Within r2SCAN, an ordered PdGe₀.₅Si₀.₅(010) slab (P2₁/m, no. 11) (5.2 Å film) (remark: doubtful) is found to have a density of states within about 0.2 eV of the Fermi energy of 0.403 states/eV per atom.
Within r2SCAN, a neutral Mo-on-Ru antisite in V2MoRu (Fm-3m) (32-atom cell, from the pure elements) is found to have an E_f of 0.54 eV.
The neutral point defect Ge(Sn) in ordered Sn₀.₅Ge₁.₅Pb (I-4m2, no. 119) (30-atom cell, from the pure elements) was studied in r2SCAN+SOC (remark: doubtful: it includes the strain energy of another functional's geometry), where its E_f equals 0.18 eV.
SiO2 (P6322) was studied in PBE, where its calculated largest eigenvalue gap in the neighborhood of the Fermi level equals 5.518 eV and its calculated E_gap (HOMO-LUMO) equals 5.518 eV. In the lab, SiO2 (phase not stated) shows a band gap of 9.0 eV (300 K).
A neutral Ni vacancy in NiSi2 (Fm-3m) (24-atom cell, Si-rich) was studied in LDA, where its E_f equals 1.14 eV.
Within LDA, the neutral point defect W(Mo) in Nb₂W₂Mo (I4/mmm, no. 139) (25-atom cell, from the pure elements) is found to have an E_f of 0.16 eV.
Ag4Al (R-3m) was studied in PBEsol, where its ΔEf equals -0.04 eV atom⁻¹.
Ni2PtFe3 (C2/m) was studied in PET-OMat-S (machine-learned potential), where its polycrystalline transverse sound velocity equals 2.565 km s⁻¹ and its Debye temperature (elastic) equals 370.9 K.
Within r2SCAN+rVV10, a free-standing 2D crystal of HfSSe (P3m1, no. 156) (3 layers) is found to have a calculated VBM–CBM gap of 1.04 eV.
Within PBEsol, a B2 TiZn(110) slab (6.6 Å film) is found to have an E_surf of 2.09 J/m².
SrSn3 (Pm-3m) was studied in MACE-MPA-0 (machine-learned potential), where its average volume per atom equals 29.0 Å³ per atom.
Within PBEsol, the (111) surface of diamond cubic Si (Fd-3m) (15.7 Å film, hydrogen-capped) is found to have an ionization potential of 4.68 eV.